Formula  Space group  Method  Result
La6BiAs5  C2/m  r2SCAN+rVV10  elastic tensor component C46 18.1 GPa
monoclinic Zr6ON5  No. 12  DFT (r2SCAN)  N(EF) 0.37 per eV per atom